Calculated properties

transition-state theory on rev-vdW-DF2//r²SCAN+rVV10 run on dried amorphous SiO2, with strained, exposed Si and 1.4 free OH per nm², reaction PH2(tBu) → PH2* + tBu* (opening one of the surface's Si-O bonds; PH2(tBu) = (tert-butyl)phosphine), 1.45 nm² cell, gas at 10 Pa (remark: this method missed its lab check on sticking probabilities; one patch of a glass that a learned potential made; the slab has a lower form; with estimated vibrations) finished: log10 of the first-order rate constant for reaction of the adsorbed species, in s⁻¹, at 250 °C = -5.1